formula, system, functional, remark, result
the reaction CC(O)CC(CF2)O* → CCCC(CF2)O* + O* on Al/Cu-terminated η2-CuAl(001) (axes b < c < a), -, r2SCAN+rVV10//rev-vdW-DF2, not checked against measurements, reaction energy (each species adsorbed separately) -0.84 eV
*SiI₃N(C(CH₃)(NCH₃))(CH₃) → *SiI₂N(C(CH₃)(NCH₃))(CH₃) + *I on CoSi₂(110) (Co/Si-term.), -, RPBE//rev-vdW-DF2, "not checked against measurements; a lower, chelated state may have been missed", reaction energy (each species adsorbed separately) -2.36 eV
otherwise clean Ge(001)-2×1, "reaction PH* → P* + H* (decomposition of an adsorbed fragment; the group's H moves to a surface Ge atom that is bonded to its site) bridging neighbouring atoms of two dimers in one row (Ge and Ge), 2.56 nm² cell", r2SCAN+rVV10, not checked against measurements; the surface rearranged as it relaxed, "reaction energy (to the product, at the best site found) -0.26 eV"
reaction Ru(Me-amd)2* + O* → Ru(CH3NC(CH3)NCH2)(Me-amd)* + OH* on Ru(10-15), "Me-amd: N,N'-dimethylacetamidinate", r2SCAN+rVV10//rev-vdW-DF2, this method puts whole depositions too far uphill, reaction energy (each species adsorbed separately) 0.09 eV
the reaction cyclo[C(CH3)(SiH3)CHCHCHCH]* → cyclo[C(CH3)(SiH2)CHCHCHCH]* + H* on Si-terminated ZrSi2(021) (axes c < a < b), -, rev-vdW-DF2, not checked against measurements, reaction energy (each species adsorbed separately) -0.88 eV
the reaction CH2C(O)CHC(CH2)O* + O* → CH2C(O)CHC(CH)O* + OH* on Rh(100), -, RPBE//rev-vdW-DF2, not checked against measurements, reaction energy (each species adsorbed separately) 0.08 eV
reaction H2O* + O* → 2 OH* on Al/Co-terminated CoAl(110) precovered with 13.2 O per nm², supercell area of 0.91 nm², r2SCAN+rVV10//rev-vdW-DF2, "not checked against measurements; the surface itself rearranges; the energy of spin polarization is rev-vdW-DF2's; the layer rearranges into a higher form than its reference, and a lower one may exist; an adsorbed state may be short-lived; may include a further rebuilding of the surface; the slab's lower magnetic state isn't used", reaction energy (each species adsorbed separately) -2.19 eV
"surface Al(CH₃)₃ splitting into Al(CH₃)₂ and CH₃, all adsorbed, on Al/Ni-terminated NiAl(110) precovered with 5.3 CH₃ per nm²", supercell area of 0.94 nm², r2SCAN+rVV10//rev-vdW-DF2, this method puts whole depositions too far uphill, reaction energy (each species adsorbed separately) -0.36 eV
Al₃O₃N in the amorphous state, "reaction Al-O + H2 → Al-H + H-O of one molecule with one Al-O bond, one bond selected for low E_TS, r = 1.9 Å, CN(attacked Al) = 5 O, CN(leaving O) = 3 Al, θ(Al–O–Al) = 122° and 145° relative to the bond", r2SCAN on r2SCAN+rVV10 geometries, the same calculation in r2SCAN+rVV10 missed its lab check on reaction energies; a learned potential made the glass; the search is unsure in glasses with a metal; the molecule falls apart with no barrier, "reaction energy (from the free gas and the empty glass, negative if favourable) 1.08 eV"
bare GaN(10-10), "etch step *Ga + *NH2 + HBr(g) → *Ga-Br + NH3(g) (HBr turning NH2 into NH3; once the site has reacted with 2 HBr), 0.99 nm² cell", r2SCAN+rVV10, not checked against measurements, reaction energy (from the separated reactants to the separated products) 0.33 eV
"Mo(NH₃)P(PF₃)₃_ads → MoP(PF₃)₃_ads + NH₃_ads on Mo₂N(001) (β phase, Mo/N surface termination)", -, rev-vdW-DF2, this method puts whole depositions too far uphill; the program warned about an electronic state, reaction energy (each species adsorbed separately) -0.99 eV
"a-SiOCN (11 at.% H, Si₄₀O₄₀N₁₈C₁₀H₁₄ supercell)", "reaction Si-C + CH3OH → Si-OCH3 + H-C of one molecule with one Si-C bond, lowest value found among bonds of this type", r2SCAN+rVV10, this method missed its lab check on reaction energies; the glass is a bond-switching model, "reaction energy (from the free gas and the empty glass, negative if favourable) -3.23 eV"
Langmuir–Hinshelwood step Si₂H₆* + F* → SiH₃SiH₂* + HF* on the (110) surface of Mo precovered with 7.1 F per nm², supercell area of 1.12 nm², RPBE//rev-vdW-DF2, "not checked against measurements; the layer rearranges into a higher form than its reference, and a lower one may exist; an adsorbate has partly split; an adsorbed state may be short-lived; it may split as it lands", reaction energy (each species adsorbed separately) 0.94 eV
amorphous silicon oxycarbide with 9% C and no H (modelled as Si42C10O64), "reaction Si-O + CH3OH → Si-OCH3 + H-O of one molecule with one Si-O bond, at one 1.66 Å bond picked as typical, with the attacked Si bonded to 3 O and 1 C, and the leaving O to 2 Si at an angle of 129° to the bond", PBE0-D3(BJ) on r2SCAN+rVV10 geometries, the same calculation in r2SCAN+rVV10 missed its lab check on reaction energies; the glass is a bond-switching model, "reaction energy (from the free gas and the empty glass, negative if favourable) 0.67 eV"
bare anatase TiO₂ (101) slab, "reaction ZnEt* → Zn* + Et* (further dissociation; following ZnEt2 → ZnEt* + Et*; the grafted Zn is bonded to two O of the surface), 1.16 nm² supercell", ωB97M-V//r2SCAN+rVV10, not checked against measurements, "reaction energy 1.25 eV; reaction energy (to the product, at the best site found) 1.17 eV"
reaction SiHC(CH3)(NCH3)2* → Me-amd* + SiH* on Co(0001), "Me-amd: N,N'-dimethylacetamidinate", rev-vdW-DF2, not checked against measurements, reaction energy (each species adsorbed separately) -1.61 eV
reaction Ni(iPr-amd)* → Ni(CH3CH(CH3)NC(CH3)NC(CH3)CH3)* + H* on Al-terminated Ni2Al3(10-11), "iPr-amd: N,N'-diisopropylacetamidinate", RPBE//rev-vdW-DF2, this method puts whole depositions too far uphill, reaction energy (each species adsorbed separately) -0.29 eV
CH₂CH₂I* → CH₂CHI* + H* on Pt(111), -, rev-vdW-DF2, not checked against measurements, reaction energy (each species adsorbed separately) -0.23 eV
"borophosphosilicate glass (Si₂₈B₆P₄O₇₅, B:P:Si = 3:2:14)", "reaction B-O + CH3OH → B-OCH3 + H-O of one molecule with one B-O bond, mean of representative bonds, n = 3", rev-vdW-DF2 on r2SCAN+rVV10 geometries, the same calculation in r2SCAN+rVV10 missed its lab check on reaction energies; the glass is a bond-switching model; at some sites the attacked bond doesn't fully break; at some sites the energy may include a settling of the glass, "reaction energy (from the free gas and the empty glass, negative if favourable) 0.07 eV"
the reaction CF* → C* + F* on Ir(100), -, RPBE//rev-vdW-DF2, not checked against measurements, reaction energy (each species adsorbed separately) 0.10 eV
Cl-terminated Si(100)-(2×1) (one Cl per dimer atom), "etch step (*Si)2(*SiCl)SiCl + FNO(g) → (*Si)(*SiCl)SiClF + *Si(NO) (FNO breaking the Si-Si back bond), cell area 1.18 nm²", r2SCAN+rVV10, not checked against measurements; other bonds change too, reaction energy (from the separated reactants to the product) -5.77 eV
GeS₂ in the amorphous state, "reaction Ge-S + NH3 → Ge-NH2 + H-S of one molecule with one Ge-S bond, attack on Ge bonded to 4 S, cleaving one typical 2.22 Å bond to S that bridges 2 Ge at 100°", r2SCAN+rVV10, this method missed its lab check on reaction energies; a learned potential made the glass; other bonds change too, "reaction energy (from the free gas and the empty glass, negative if favourable) 0.79 eV"
β-Si₃N₄(10-10) with surface group densities of 4.5 nm⁻² for NH₂ and 4.5 nm⁻² for NH, "etch step (*N)2SiF2 + HCl(g) → (*N)SiClF2 + *NH (HCl breaking the Si-N back bond; once the site has reacted with 1 HF), cell area 1.32 nm²", RPBE//r2SCAN+rVV10, not checked against measurements; other bonds change too, "reaction energy (from the separated reactants to the product, at the best site found) -0.16 eV"
GeSe₂ in the amorphous state, "reaction Se-Se + CH3OH → Se-OCH3 + H-Se of one molecule with one Se-Se bond, mean of representative bonds, n = 3", rev-vdW-DF2 on r2SCAN+rVV10 geometries, the same calculation in r2SCAN+rVV10 missed its lab check on reaction energies; a learned potential made the glass; at some sites it includes a lasting rearrangement of the glass, "reaction energy (from the free gas and the empty glass, negative if favourable) 1.01 eV"
"diamond(100)-(2×1), with one H on each dimer atom", "etch step (*C)2(*CH)CH + Cl2(g) → (*C)2CHCl + *CHCl (Cl2 breaking the C-C dimer bond), 1.01 nm² cell", RPBE//r2SCAN+rVV10, not checked against measurements, "reaction energy (from the separated reactants to the product) 2.95 eV; reaction energy (from the separated reactants to the product, at the best site found) 2.27 eV"
surface dissociation step RuH₂(PF₃)₄* + * → RuH(PF₃)₄* + H* on Al/Ru-terminated RuAl(110), -, rev-vdW-DF2, this method puts whole depositions too far uphill; a pose with a barely broken bond is lower, reaction energy (each species adsorbed separately) -2.06 eV
"SiH₃Br* dissociation into SiH₂Br* + H* on ScSi(010) (Sc/Si termination, c < a < b setting)", -, rev-vdW-DF2, not checked against measurements; a bond is so stretched that an adsorbate may be little more than its pieces, reaction energy (each species adsorbed separately) -0.67 eV
Ta₃N₅ in the amorphous state, "reaction Ta-N + CH3OH → Ta-OCH3 + H-N of one molecule with one Ta-N bond, at one 1.91 Å bond selected for low product energy, attacked Ta coordinated by 6 N, leaving N by 3 Ta, Ta–N–Ta angles of 95° and 112° to the breaking bond", r2SCAN on r2SCAN+rVV10 geometries, the same calculation in r2SCAN+rVV10 missed its lab check on reaction energies; a learned potential made the glass; other bonds change too; the search is unsure in glasses with a metal; the molecule falls apart with no barrier; the attacked bond doesn't fully break, "reaction energy (from the free gas and the empty glass, negative if favourable) 0.54 eV"
"AlN(10-10), with one NH2 on each top Al and one H on each top N", "etch step *Al + *NH + HF(g) + NH3(g) → *Al-F + *NH-H + NH3(g) (HF splitting its H-F bond over Al and NH, with NH3 as the proton's relay), 0.93 nm² cell", HSE06-D3(BJ)//r2SCAN+rVV10, not checked against measurements; other bonds change too, "reaction energy (from the separated reactants to the separated products) -0.59 eV; reaction energy (from the separated reactants to the adsorbed products, before desorption) -1.26 eV; desorption energy of the gaseous product 0.67 eV"
Ti(0001) clean surface, "reaction Ti(NMe2)4 → Ti(NMe2)3* + NMe2* (dissociative adsorption), 1.19 nm² supercell", r2SCAN+rVV10, not checked against measurements; r2SCAN+rVV10's magnetism here may be an artefact, "reaction energy (from the separated reactants to the product) -2.58 eV; reaction energy (from the separated reactants to the product, at the best site found) -2.90 eV"
elementary reaction SiH₂Cl₂* → SiH₂Cl* + Cl* on the Si-terminated (111) surface of C54-phase TiSi₂ at a preadsorbed I coverage of 5.9 nm⁻², supercell area of 1.36 nm², RPBE//rev-vdW-DF2, not checked against measurements; the surface itself rearranges; the layer rearranges into a lower form than its reference; the layer has a lower arrangement that the search missed, reaction energy (each species adsorbed separately) 1.15 eV
ZrSiO₄ in the amorphous state, "reaction Si-O + NH3 → Si-NH2 + H-O of one molecule with one Si-O bond, attack on the Si of one SiO4 unit, at a 1.68 Å bond selected for a low-lying product, leaving O shared by 1 Si and 2 Zr at 101° and 129° to that bond", r2SCAN on r2SCAN+rVV10 geometries, the same calculation in r2SCAN+rVV10 missed its lab check on reaction energies; a learned potential made the glass; other bonds change too; the search is unsure in glasses with a metal, "reaction energy (from the free gas and the empty glass, negative if favourable) -0.76 eV"